DFT results

gaseous GaMe2(hfac)⁺, doublet, cation of: (hexafluoroacetylacetonato)dimethylgallium by ωB97X-D3(BJ) -> highest methyl ligand spin population (Hirshfeld) 0.69, Hirshfeld spin population on the hexafluoroacetylacetonato ligand 0.06
gaseous BMe2(OEt)⁺, doublet, cation of: ethoxydimethylborane by ωB97X-D3(BJ) -> highest methyl ligand spin population (Hirshfeld) 0.46, Hirshfeld (stockholder) spin population on the OCH₂CH₃ ligand 0.19
gaseous GeMe3(CH2Ph)⁺, doublet, cation of: (benzyl)trimethylgermane by ωB97X-D3(BJ) -> highest methyl ligand spin population (Hirshfeld) 0.04, Hirshfeld spin population on the benzyl ligand 0.83
gaseous AlMe2(OtBu)⁻, doublet, anion of: (tert-butoxo)dimethylaluminium by ωB97X-D3(BJ) (remark: the ion is at best metastable) -> highest methyl ligand spin population (Hirshfeld) 0.09, Hirshfeld α − β electron population of the tBuO ligand 0.12
gaseous SiMe3(OAc)⁺, doublet, cation of: (acetato)trimethylsilane by ωB97X-D3(BJ) -> highest methyl ligand spin population (Hirshfeld) 0.77, Hirshfeld spin population on the acetato ligand 0.03
gaseous SnMe3F⁻, doublet, anion of: fluorotrimethyltin by ωB97X-D3(BJ) (remark: the ion is at best metastable) -> highest methyl ligand spin population (Hirshfeld) 0.22, unpaired spin population on fluorine from Hirshfeld analysis 0.12
gaseous BMe3(PH3)⁺, doublet, cation of: trimethyl(phosphine)boron by ωB97X-D3(BJ) -> highest methyl ligand spin population (Hirshfeld) 0.66, Hirshfeld fragment spin of the phosphane ligand 0.04
gaseous SnMe3(O2CH)⁺, doublet, cation of: (formato)trimethyltin by ωB97X-D3(BJ) -> highest methyl ligand spin population (Hirshfeld) 0.76, Hirshfeld spin population on the formato ligand 0.03
gaseous SiMe2(OH), name: hydroxodimethylsilicon by ωB97X-D3(BJ) -> highest methyl ligand spin population (Hirshfeld) 0.10, OH ligand Hirshfeld spin population 0.09